DFT results

- LiSi2B [P42/nmc]: r²SCAN G 92.7 GPa, elastic modulus 216 GPa
- Zr3N [P-31m]: r²SCAN G 78 GPa, elastic modulus 194 GPa
- Ni3Mn2NbO8 [C2/m]: r2SCAN+U G 43 GPa, elastic modulus 119 GPa
- Nb3Fe8Zn [R3m]: r²SCAN G 91 GPa, elastic modulus 232 GPa
- tetragonal CdFe$_2$Te$_4$ [No. 82]: r²SCAN G 12 GPa, elastic modulus 30 GPa
- monoclinic Hg$_3$Cd$_4$Te$_6$I$_2$ [No. 8]: r²SCAN G 9 GPa, elastic modulus 25 GPa
- monoclinic ZnFeO(PO$_4$) [No. 15]: r2SCAN+U G 69 GPa, elastic modulus 181 GPa
- Li3Y2InF12 [I41/a]: r²SCAN G 33 GPa, elastic modulus 88 GPa